Computed values

Compound & Symmetry & Case & Method & Remark & Isotropic component of the ¹⁷⁷Hf hyperfine tensor [MHz] & ¹⁷⁷Hf dipolar HFC A$_{dip}$ (A∥ = A$_{iso}$ + 2A_dip) [MHz] \\
\hline
monoclinic HfO$_2$ & No. 14 & O vacancy defect (Vac$_{O}$), charge -2, spin 1, on the O site with 4 Hf at a mean 2.20 Å, about C1 symmetry, nucleus: Hf with 7 O at 2.06 to 2.24 Å, 3.42 Å from the atom with the most spin & DD-PBE0 on HSE06 geometries & hardly checked against measurements for such a metal; the ground state is unsure; the orbital term is left out, and may be large; the isotropic part lacks core polarization & 11.5 & -0.43 \\